DFT results

Crystal; Symmetry; Case; observed; Theory; Remark; Result
Sb2Se3; P61; -; Sb2Se3 (Pnma): formation enthalpy -30.5 kcal/mol, or -0.265 eV/atom (298 K, high-temperature calorimetry); PBEsol; -; formation energy -0.13 eV atom⁻¹
ScInCd2Al2O8; Pm, No. 6; at 6 GPa; -; PBE; -; "longest Al–neighbour distance in the first coordination sphere 1.915 Å; volume strain εV -3.686 %"
Ga2AlSbAs2; P3m1; -; -; PET-OMat-S (machine-learned potential); -; elastic modulus C44 29.59 GPa
Pb2CuWO6; I4/m, No. 87; -; -; PW91; doubtful: the run may have ended in a false, metastable or unconverged electronic or spin state; "electronic DOS in a window of about ±0.2 eV centered on the Fermi energy 0.294 states/eV per atom; largest atomic spin magnetic moment 0.000 Bohr magnetons"